With r²SCAN, we obtain for tetragonal Ga3Au4Sr2Sb (space group P-4m2, #115) a wavelength of the dip in R(λ) of 410 nm and a reflectivity at the bottom of the spectral dip of 45 %.
With r²SCAN, we obtain for orthorhombic Ni2Er5Te2 (space group Cmcm, #63) a wavelength of the dip in R(λ) of 400 nm and a reflectivity at the bottom of the spectral dip of 35 %.
Calculations on cubic GaCuIrRh (space group F-43m, #216) with r²SCAN yield a wavelength of the dip in R(λ) of 720 nm and a reflectivity at the bottom of the spectral dip of 50 %.
With r²SCAN, we obtain for orthorhombic PtSr2LiN2 (space group Pmmm, #47) a wavelength of the dip in R(λ) of 490 nm and a reflectivity at the bottom of the spectral dip of 27 %.
With r²SCAN, we obtain for cubic GaZnCuPt (space group F-43m, #216) a wavelength of the dip in R(λ) of 530 nm and a reflectivity at the bottom of the spectral dip of 26 %.
With r²SCAN, we obtain for cubic IrTcZr2 (space group Fm-3m, #225) a wavelength of the dip in R(λ) of 480 nm and a reflectivity at the bottom of the spectral dip of 51 %.
Calculations on tetragonal Fe2V (space group I4/mmm, #139) with r²SCAN yield a wavelength of the dip in R(λ) of 570 nm and a reflectivity at the bottom of the spectral dip of 50 %.
Calculations on Ti10NiSnSb4 (space group I422) with r²SCAN yield a wavelength of the dip in R(λ) of 520 nm and a reflectivity at the bottom of the spectral dip of 42 %.
With r²SCAN, we obtain for monoclinic Al3Ag5Mg2 (space group C2/m, #12) a wavelength of the dip in R(λ) of 650 nm and a reflectivity at the bottom of the spectral dip of 68 %.
Calculations on orthorhombic Ni2MgAs (space group Cmcm, #63) with r²SCAN yield a wavelength of the dip in R(λ) of 480 nm and a reflectivity at the bottom of the spectral dip of 41 %.
With r²SCAN, we obtain for orthorhombic RuMgP (space group Pnma, #62) a wavelength of the dip in R(λ) of 540 nm and a reflectivity at the bottom of the spectral dip of 42 %.
Calculations on cubic InCuSc2 (space group Fm-3m, #225) with r²SCAN yield a wavelength of the dip in R(λ) of 410 nm and a reflectivity at the bottom of the spectral dip of 37 %.